[transition-state theory on rev-vdW-DF2//r2SCAN+rVV10 (no better than guessing on published processes)] W(110) (bare) against a-Si3N4 terminated by NH2 at 4.3 per nm² and NH at 4.3 per nm², initial uptake of tetrakis(ethylmethylamido)hafnium after the inhibitor aniline (100 Pa; a layer with a one-molecule gap in each cell wherever it stays), at 10 Pa precursor (remark: this method missed its lab check on sticking probabilities; first steps on ideal surfaces, not a film's selectivity; one patch of a glass that a learned potential made; the slab has a lower form; this approach missed its lab check on selectivity; uptake on W(110) may be too high): log10 of the uptake selectivity for W(110) over Si3N4 (ratio of rates) at 150 °C = 2.2, log10 of the uptake selectivity for W(110) over Si3N4 (ratio of rates) at 250 °C = 3.5, log10 of the uptake selectivity for W(110) over Si3N4 (ratio of rates) at 350 °C = 4.0